Simulation summary

HoYO2(O2) [Cm], (010) surface by r2SCAN -> specific surface energy 1.5 J/m^2
MgGaCrO₄ [P4₁22, #91] by r²SCAN+U -> cell volume per atom 10 Å3/atom
skutterudite Sn3Ir2S3 [R-3] by DD-r²SCANH with spin-orbit coupling -> calculated electronic band gap 1.3 eV
SrPdO₃ [Pnma, #62] by r²SCAN+rVV10 -> bulk modulus B0 162 GPa
La₃PS₂ [Immm, #71] by r²SCAN, for the best-conducting or the mean polarisation -> lowest plasmon energy (best-conducting or mean polarization) 1.78 eV
Li2Sn2Te3 [R-3m] by HSE06 -> calculated lowest direct bandgap 0.99 eV
ZnB₂Se₄ [I4̄, #82] by PBEsol -> calculated lowest direct bandgap 2.27 eV
CuSbSe [Pnma, #62] by HSE06 -> calculated electronic band gap 0.5 eV
GaSbO₄ [Cmmm, #65] by r2SCAN -> formation enthalpy -1.8 eV atom⁻¹
BaLa₂Si₂S₂ [R3̄m, #166] by r2SCAN -> mass density 4.92 g/cc, energy relative to competing phases -5 meV atom⁻¹, energy of cohesion 5.29 eV atom⁻¹, total density of states (TDOS) at EF 0.26 per eV per atom
1T-LiVS₂ by r2SCAN -> mass density 3.21 g/cc, energy relative to competing phases -24 meV atom⁻¹, energy of cohesion 4.41 eV atom⁻¹
θ-TaN [P6̄m2, #187] by r²SCAN, with independent particles -> film extinction coefficient at 365 nm 1.97, film refractive index at 365 nm 3.94